First-principles data

r2SCAN+rVV10 gives K6MgTa2(PO4)6 (space group P-3) a V/N of 15.1 Å³/atom.
LDA predicts that copper beryllium germanide (Cu28Be3Ge5) (space group No. 157) has a V/N of 11.2 Å³/atom.